Task: estimate the HSE06-D3(BJ)//r2SCAN+rVV10 result for the reaction Ba* + 2 F* + 2 H2(g) → Ba vacancy + BaH2(g) + 2 HF(g) at a top Ba atom (originally bonded to 7 F) on BaF2(111) facet (1.48 nm² slab cell) (remark: r2SCAN+rVV10 missed its lab check on which materials etch).
Answer: overall reaction energy per atom removed 10.40 eV

Q: What does ωB97M-V/SMD//B3LYP-D4 with 12 explicit outer waters give for the cathodic half-reaction [Cu(C5H10NO2S)(H2O)3]⁺ + e⁻ → [Cu(C5H10NO2S)(H2O)2] + H2O in aqueous medium (ligand, in any protonation state: L-methioninate) (remark: the method's mean absolute error on like measurements is 0.19 V)?
A: The standard reduction potential vs SHE is 0.03 V.

Task: estimate the LAK on r2SCAN geometries result for a Ga atom (bonded to 4 O at 1.82 to 1.89 Å) (the higher in coupling of 2 such) in Ga-Zn-O in the amorphous phase (Ga:Zn at. ratio 1:5) (defect-free quenched configuration #7) (remark: such values missed their lab check; a learned potential made the glass).
Answer: quadrupole coupling C_Q of ⁷¹Ga 13.0 MHz

Task: estimate the transition-state theory on r2SCAN+rVV10 result for the etch step (*Si)SnF3 → *SiF + SnF2(g) (SnF2 leaving; once the site has reacted with 2 F2; Sn in place of the reacting Si atom) on Si(100)-(2×1):F with one F per dimer atom (A_cell = 1.18 nm²) (remark: this method missed its lab check on barriers).
Answer: log10 of the rate constant of crossing the barrier in s⁻¹ (25 °C) 1.0, log10 of the rate constant of crossing the barrier in s⁻¹ (250 °C) 6.0 and log10 of the rate constant of crossing the barrier in s⁻¹ (600 °C) 8.8

Q: What does r2SCAN-D4//ωB97X-D3(BJ) give for gaseous CoOI2 (name: diiodooxocobalt) (remark: not checked against measurements; a ground state's spin is unsure; an electronic state is unsure; this method's vertical and adiabatic electronic energies are in an impossible order, so at least one is poor)?
A: The adiabatic electron affinity is 4.46 eV.

Q: What does rev-vdW-DF2 give for the band of the rock of CH3 bonded to In (the higher in wavenumber of 2 such; one mode per cell) at the reacting site after the step InMe3 → InMe2* + Me* on pristine Ru(0001) (1.0 nm² per periodic cell) (remark: not checked against measurements; the product may have lower forms)?
A: The infrared intensity (per cell, field normal to the surface) is 22 km/mol.

Q: What does transition-state theory on r2SCAN+rVV10 give for an individual Al atom on an uncovered TaC(100) substrate (remark: this method missed its lab check on barriers)?
A: The rate per path of hopping in the easiest direction (25 °C) is 73000 s⁻¹, the rate per path of hopping in the easiest direction (100 °C) is 2.4e+06 s⁻¹, the rate per path of hopping in the easiest direction (250 °C) is 1.3e+08 s⁻¹ and the rate per path of hopping in the easiest direction (400 °C) is 1.2e+09 s⁻¹.

Q: What does CCSD(T)//ωB97X-D3(BJ) give for the gas-phase ion-pair formation e⁻ + NbCl4(NHMe) → NbCl3(NHMe)⁺ + Cl⁻ + e⁻ (remark: not checked against measurements; some of this molecule's thresholds have a large triples correction)?
A: The thermochemical threshold energy at 0 K is 6.72 eV.

Q: What does PBEsol on HSE06 geometries give for a substitutional Zr impurity in cubic diamond (carbon) (charge +1, spin 1/2, about Cs symmetry, nucleus: Zr with 12 C at 1.90 to 2.65 Å, part of the defect, 1.9 Å from the atom with the most spin)?
A: The quadrupole coupling eQVzz/h of ⁹¹Zr is 25.3 MHz and the net spin on the atom (in its Voronoi cell) is 0.157 electrons.

Q: What does HSE06 give for a near-interfacial Ti atom occupying one Si site in a stack of SiO2 on the polar planes of 4H-SiC (in 4H-SiC at a depth of 1.3 Å from its C-face (000-1) interface with SiO2 (no. 2), 4 C in the site's first shell) (remark: one site in one model; includes a wider rearrangement of the stack)?
A: The effective correlation energy U (charge +1) is 1.24 eV.

Task: estimate the r2SCAN+rVV10 result for the reaction Si-H + H2 → Si-H + H2 of one molecule with one Si-H bond in amorphous SiCN:H with a hydrogen content of 21 at.% (simulation cell Si46N32C26H28) (at one 1.49 Å bond picked for a low transition state, with the attacked Si bonded to 1 H, 1 N and 2 C, and the leaving H to 1 Si, with the molecule beside it, before it reacts) (remark: the glass is a bond-switching model).
Answer: distance from the attacked Si to the leaving H 1.49 Å, distance from the attacked Si to the molecule's attacking H 4.54 Å, distance from the molecule's attacking H to the transferred H 0.75 Å and distance from the leaving H to the transferred H 3.13 Å

Q: What does ωB97M-V/SMD//B3LYP-D4 give for aqueous Y-O scission with HCl as the etching species (YCl2(H2O)-OY(OH)2(H2O) cluster for Y2O3) (pathway with the new ligand coordinating to the metal first, 3 additional explicit waters, preformed etchant complex at 1 mol/L) (remark: this method missed its lab check; the metal has fewer neighbors than in many solids, so may react far more easily than its film; the metal may hold too few waters; ωB97M-V's barriers on metals are below measured ones; forms with a further bridge, which can be much lower, were left out)?
A: The Gibbs energy barrier at 25 °C (largest rise from the reactants or any minimum reached first) is 52.0 kJ/mol and the log10 of the Eyring rate per bond in s⁻¹ (25 °C, 1 mol/L of preassociated etchant) is 3.7.

Task: estimate the r2SCAN+rVV10//rev-vdW-DF2 result for SiH3CH3* → SiH2CH3* + H* on NbSi2(10-12), Si-terminated, 7.8 CH3O nm⁻² precoverage (slab cell with a surface area of 1.53 nm²) (remark: not checked against measurements; the surface itself rearranges; an adsorbed state may be short-lived).
Answer: reaction energy (each species adsorbed separately) 0.36 eV

Q: What does rev-vdW-DF2 give for the band of the Zr-O stretch of OH bonded to Hf and Zr (mixed with the Hf-O stretch of O bonded to Hf and Zr; one mode per cell) at the reacting site after the step Zr-O-H* + Hf(NMe2)4 → Zr-O-Hf(NMe2)3* + HNMe2 (earlier: ZrCl4 binds at O-H and loses Cl as HCl, then H2O replaces the grafted group's Cl with OH, releasing HCl (three times)) on α-cristobalite SiO2(101) surface with 4.9 single silanol groups per nm² (1.6 nm² per periodic cell) (remark: such values missed their lab check in r2SCAN+rVV10; the product may have lower forms; less sure, as it couples to atoms that were held)?
A: The harmonic wavenumber is 520 cm-1.

Task: estimate the HISS result for an O vacancy near the interface of amorphous Al2O3 on β-Ga2O3(-201) (6.0 Å into the β-Ga2O3 from interface 1, at a site bonded to 4 Ga) (remark: one site in one model; a metastable level in HSE06; the same calculation in HSE06 missed its lab check).
Answer: transition level above valence band of β-Ga2O3 (+2/+1) 4.33 eV and transition level above valence band of β-Ga2O3 (+1/0) 3.60 eV

Q: What does RPBE on r2SCAN+rVV10 geometries give for a shorted capacitor of monoclinic (P21/c) ZrO2 (001) between RuAl(110) electrodes (8 cation planes thick, clamped to the polar phase's lattice, twofold axis a along the polar phase's long axis, CsCl-type RuAl strained to fit the film, abrupt single-domain model) (remark: not checked against measurements)?
A: The energy relative to the same capacitor with a polar film is -85 meV per formula unit and the part of the energy relative to the polar capacitor that comes from the two interfaces and the field is -0.14 J/m².

Q: What does rev-vdW-DF2 give for CH2 on nickel-terminated δ-Ni2Si(100) (axes b < a < c) with a pre-existing CH3 coverage of 7.6 per nm² (slab cell with a surface area of 1.05 nm²) (remark: the search may have missed a lower arrangement of the layer)?
A: The shortest bond from adsorbate C to surface Si is 1.96 Å, the shortest bond from adsorbate C to surface Ni is 2.02 Å and the C-H bond length within the adsorbate is 1.10 Å.

Task: estimate the RPBE//rev-vdW-DF2 result for the reaction Mo((CH3)3CN)2(N(CH3)2)2* → Mo((CH3)3CN)(N(CH3)2)2* + (CH3)3CN* on Mo/Si-terminated tetragonal MoSi2(110) (remark: this method puts whole depositions too far uphill).
Answer: reaction energy (each species adsorbed separately) -2.04 eV

Task: estimate the RPBE//rev-vdW-DF2 result for the decomposition of SiH3Cl* to SiH2Cl* + H* over silicon-terminated CoSi2(111) with preadsorbed chlorine (9.9 atoms/nm²) (slab cell with a surface area of 1.12 nm²) (remark: the surface itself rearranges; the layer has a lower arrangement that the search missed; the layer rearranges into a higher form than its reference, and a lower one may exist; may include a further rebuilding of the surface; DFT didn't follow the whole path; the reactant is unbound in this method, so this means little).
Answer: activation barrier from the adsorbed reactant 2.18 eV

Q: What does r2SCAN ΔSCF give for a Ga atom (with a share of the trapped electrons; neighbours O at 1.89, 1.89 and 1.91 Å; nearest metal In at 2.58 Å; 3.81 Å from the defect) at an O vacancy holding one H (charge -1; as H on metal; the missing O was bonded to 3 Ga; nearest metals Ga at 1.7 Å, Ga at 1.8 Å, Ga at 2.2 Å, In at 3.2 Å and Ga at 3.4 Å) in In-Ga-O in the amorphous phase (In:Ga at. ratio 1:5) (remark: not checked against measurements; a learned potential made the glass; metals trap two of the electrons, and in HSE06 such forms are almost never as stable as charge +1; without the cell's charged background, about 0.2 eV higher per unit of positive charge)?
A: The core-level Ga 2p binding-energy shift (relative to its element's mean in the defect-free film) is -0.92 eV.

Q: What does r2SCAN+rVV10 with HSE06 band edges give for Rh on the Zn site in zinc-blende ZnTe?
A: The highest stable charge is 1 e.

Task: estimate the r2SCAN+rVV10 result for the surface obtained by adsorbing 1.6 HBr per nm² on the bare (001) face of anatase TiO2 (1.28 nm² slab cell) (remark: a rebuilt layer, which a real surface needn't reach; from a provisional projection; the starting surface has a lower form).
Answer: mean Br-Ti ICOHP (added Br bonded to 1 Ti) -3.50 eV and mean Br-Ti bond order ICOBI (added Br bonded to 1 Ti) 0.76

Q: What does HSE06 on r2SCAN geometries give for an O atom (bonded to 2 Ga and 1 Zn; 3.63 Å from the defect) at an O vacancy holding one H (charge -1; as H on metal; the missing O was bonded to 3 Ga; nearest metals Ga at 1.7 Å, Ga at 1.8 Å, Ga at 2.2 Å, Zn at 2.9 Å and Ga at 3.1 Å) in Ga-Zn-O in the amorphous phase (Ga:Zn at. ratio 2:1) (remark: such values missed their lab check; a learned potential made the glass; metals trap two of the electrons)?
A: The quadrupole coupling C_Q of ¹⁷O is 5.30 MHz.

Q: What does rev-vdW-DF2 give for an ordered monolayer of the amine C6H7N (R-NH2 → RNH2*, R = phenyl) on clean (10-10) facet of AlN (remark: not checked against measurements; a small difference, which magnifies errors; at one density or more, protons moved, so the layer isn't quite the equation's product)?
A: The reaction energy per added molecule (on going from 2.59 to 3.24 per nm², negative if favourable) is -3.3 eV and the reaction energy per added molecule (on going from 3.24 to 4.32 per nm², negative if favourable) is -2.0 eV.

Task: estimate the RPBE//r2SCAN+rVV10 result for the reaction O-H* + SnBr4 → O-SnBr3* + HBr (first ligand exchange) on hydroxylated bixbyite In2O3(111), with 3.4 bridging OH per nm² (1.78 nm² cell) (remark: r2SCAN+rVV10 missed its lab check on barriers; a lower path may exist; the saddle may be that of another motion).
Answer: activation barrier (from an intermediate) 1.46 eV, transition-state energy (relative to the separated reactants) 1.08 eV, reverse barrier (from an intermediate) 0.42 eV and overall barrier (largest rise from any state to a later one, desorption included) 1.52 eV

Q: What does LAK on r2SCAN geometries give for an O atom (bonded to 2 In and 2 Ga; 3.32 Å from the defect) at interstitial H (charge +1; as a hydroxyl; nearest metals Zn at 2.5 Å, Ga at 2.6 Å, In at 2.6 Å, Ga at 2.8 Å and Ga at 2.8 Å) in amorphous 1:4:1 indium-gallium-zinc oxide (remark: such values missed their lab check; a learned potential made the glass; includes a lasting rearrangement of the glass)?
A: The quadrupole coupling C_Q of ¹⁷O is 1.22 MHz.

Q: What does r2SCAN give for the Ni-C pair (Ni on Mo's site and interstitial C) in Mo [Im-3m] (108-site supercell, 1.83 Å apart, sharing 4 host neighbours, C beside 5 Mo) (remark: not checked against measurements; the interaction reaches far, so further shells and periodic images may matter)?
A: The binding energy (positive if they attract) is 1.166 eV.

Q: What does PBE0-D3(BJ)/SMD//B3LYP-D4 with no outer waters give for the conversion of [Ge(H2O)4]²⁺ to dissolved [Ge(C3H2O4)(H2O)] in water with uptake of one C3H2O4²⁻ and loss of 3 H2O (ligand, in any protonation state: malonate) (remark: the same calculation in ωB97M-V/SMD missed its lab check; the method's mean absolute error on like measurements is 10.0 log units)?
A: The log10 of the binding constant at 25 °C is 29.3.

Q: What does r2SCAN+rVV10 give for the reaction In-O + HCl → In-Cl + H-O of one molecule with one In-O bond in a-InGaZnO4 (at one 2.09 Å bond picked for a low transition state and for a low product, with the attacked In bonded to 5 O, and the leaving O to 1 Zn and 2 In at angles of 93° and 132° to the bond, in the product) (remark: a learned potential made the glass; other bonds change too; the molecule falls apart with no barrier)?
A: The distance from the attacked In to the leaving O is 3.76 Å, the distance from the attacked In to the molecule's Cl is 2.57 Å, the distance from the molecule's Cl to the transferred H is 2.20 Å and the distance from the leaving O to the transferred H is 0.98 Å.

Task: estimate the HSE06 result for Sr on the Ga site in ordered Ga0.875Al0.125As [F-43m, #216] (ordered-alloy host, Wyckoff position 24g, coordinated by 4 As atoms (mean bond length 2.46 Å)) (remark: may be too deep; unreliable, as a larger cell changes the relaxation energy greatly; not checked against measurements).
Answer: relaxation energy (electron capture at charge 0) 0.28 eV and mean phonon energy (electron capture at charge 0) 16 meV

Task: estimate the HSE06 on r2SCAN geometries result for an O atom (bonded to 1 In, 1 Ga and 1 Zn; 2.96 Å from the defect) at an O vacancy (charge 0; the missing O was bonded to 1 In and 2 Zn; nearest metals Zn at 1.8 Å, In at 1.8 Å, Zn at 1.8 Å, In at 3.4 Å and In at 3.4 Å) in amorphous 1:3:2 indium-gallium-zinc oxide (remark: such values missed their lab check; a learned potential made the glass).
Answer: quadrupole coupling C_Q of ¹⁷O 4.75 MHz

Task: estimate the ωB97M-V//ωB97X-D3(BJ) result for the gas-phase dissociative electron attachment e⁻ + SiMe3(hfac) → SiMe3 + hfac⁻ (hfac: hexafluoroacetylacetonato) (remark: not checked against measurements).
Answer: thermochemical threshold energy at 0 K 0.71 eV